Calculated properties

formula; symmetry; method; result
K3CuZn2F9; C2/m; r2SCAN meta-GGA; separation of the two highest valence bands in the VBM spin channel 0.58 eV
TlAcO3; P21/m; r2SCAN meta-GGA; stiffness matrix element C46 -7.6 GPa